When YPd [Cmcm] ((011) top surface, current along [100], single crystal with fully diffuse surfaces) is calculated with r2SCAN + a Boltzmann size-effect model (remark: not checked against measurements; its bulk resistivity comes from a calculation that missed its lab check), the electrical resistivity as a 5 nm thin film at 295 K is 22.9 μΩ cm, the electrical resistivity as a 10 nm thin film at 295 K is 19.0 μΩ cm and the electrical resistivity as a 20 nm thin film at 295 K is 17.0 μΩ cm.
We ran r2SCAN meta-GGA on a metal–insulator–metal stack of a-Ta2O5 between TiN(001) electrodes, with 5.2 more O atoms per nm² (interface ID: 1) (remark: one small model of the interface; the same calculation in HSE06 failed its lab check on electron barriers) and found that its p-type SBH, E_F − E_VBM(oxide) is 2.63 eV.
We ran r2SCAN-D4/SMD//B3LYP-D4 on Si–C bond scission in SiF3-CH3, a molecular model of low-k organosilicate glass, via acidic hydrolysis with H3O⁺ in water (extra explicit waters: 6, etchant: 1 M, mechanism: associative) (remark: this method missed its lab check; probably too high, as the hydronium must stay beside the bond) and found that its ΔG of the reactant complex vs. separated reactants (25 °C) is 27.0 kJ/mol, its first transition-state free energy with respect to infinitely separated reactants (silicon–oxygen bond formation and hydrogen transfer, 25 °C) is 48.5 kJ/mol, its ΔG(INT) vs. separated reactants (adduct, 25 °C) is 45.1 kJ/mol, its G(TS2) − ΣG(isolated reactants) for Si–C bond breaking with H transfer at 25 °C is 138.2 kJ/mol and its Gibbs free energy change from the separated reactants to the product complex at 25 °C is -61.9 kJ/mol.
When a Zn atom (bonded to 4 O; 3.66 Å from the defect) at an O vacancy (charge +2; the missing O was bonded to 3 In; nearest metals In at 2.1 Å, In at 2.6 Å, In at 3.4 Å, In at 3.5 Å and In at 3.5 Å) in amorphous In-Zn-O with In:Zn = 2:1 is calculated with r2SCAN meta-GGA (remark: not checked against measurements; a learned potential made the glass; without the cell's charged background, about 0.2 eV higher per unit of positive charge; with the core hole its sign may differ), the initial-state chemical shift of the Zn 1s binding energy from its mean in the defect-free film is 0.43 eV and the initial-state contribution to the Zn 1s binding energy shift, referenced to the same atom with no defect present is 0.32 eV.
When the elementary step *PH → *H + *P on the Si-terminated tetragonal MoSi2(112) surface is calculated with rev-vdW-DF2 (remark: this method missed its lab check; the surface itself rearranges; the barrier may be too low, as DFT didn't follow the whole path), the barrier height from the adsorbed reactant to the transition state is 0.16 eV.
When a surface N atom (bonded to H and Si, and to B of the adsorbate; donating an H bond to N; level with the adsorbate-free surface's top heavy atom) beside the adsorbed product of the step N-BCl2* + NH3 → N-BCl(NH2)* + HCl (earlier: BCl3 binds at N-H and loses Cl as HCl) on β-Si3N4(0001) with 6.0 NH2 and 6.0 NH per nm² (coverage 0.67 per nm²) is calculated with PBEsol ΔSCF on r2SCAN+rVV10 geometries (remark: its lab check passed, but had no case like this; the product may have lower forms), the N 1s binding energy (referenced to the vacuum level of the adsorbate-free surface, calibrated to one measured line) is 401.56 eV and the ΔE_B(N 1s) relative to the substrate line is 1.01 eV.
We ran ωB97M-V/SMD//B3LYP-D4 with no outer waters and a literature proton hydration energy on the aqueous equilibrium [Fe(NH2OH)(H2O)5]²⁺ ⇌ [Fe(NH2OH)(OH)(H2O)4]⁺ + H⁺ (ligand, in any protonation state: hydroxylamine) (remark: this method missed its lab check; the method's mean absolute error on like measurements is 4.1 log units) and found that its pKa value at 25 °C is 4.4 and its standard reaction free energy ΔG° at 25 °C is 24.9 kJ/mol.
When the etch step (*Ge)2GeCl2 + Cl2(g) → (*Ge)GeCl3 + *GeCl (Cl2 breaking the Ge-Ge back bond; once the site has reacted with 1 Cl2) on Si0.5Ge0.5(100)-2×1 capped with one Cl per dimer atom (at a site where one Ge atom starts bonded to Cl at 2.14, Cl at 2.25, Ge at 2.43, Ge at 2.53 Å, 1.22 nm² cell) is calculated with rev-vdW-DF2//r2SCAN+rVV10 (remark: not checked against measurements; includes the strain of a crowded layer; one random arrangement of the alloy), the E_ads before reaction (negative = bound) is -0.14 eV and the reaction energy with the separated reactants as the zero of energy is -2.18 eV.
We ran r2SCAN meta-GGA on the N_Si–O_i complex in diamond cubic Si (charge 0, C1 symmetry, local vibrational mode: the 3rd highest of 4) and found that its harmonic wavenumber shift Δν for ¹⁵N-for-¹⁴N substitution at the defect's nitrogen atom is -16.9 cm^-1.
We ran optB88-vdW//rev-vdW-DF2 on the reaction Al(acac)(CH3)* → Al(CH3)* + acac* on Cu(111) (acac: acetylacetonate) (remark: this method puts whole depositions too far uphill) and found that its Δ_rE for separately adsorbed species is 2.04 eV.
We ran r2SCAN meta-GGA on the point defect V_Hf in monoclinic HfO2 (μ_tot(q = +1) = 1 μB, μ_tot(q = 0) = 0 μB) (remark: the same atoms are lower as another defect; such barriers missed their lab check, and real ones can be far lower) and found that its E_b,n (classical, CC diagram, q = +1 before capture) is 1.64 eV.
We ran GGA-PBEsol on F at the asymmetric 31° grain boundary (-5 -3 4)/(-3 2 1) in θ-CuAl2 (energetically lowest configuration sampled, 3.63 solute atoms per square nanometre) (remark: not checked against measurements; the solute changed the boundary's structure; may depend on the cell's size) and found that its mean energy of segregation per solute atom from its most stable position in bulk CuAl2 (negative if exothermic) is -0.54 eV.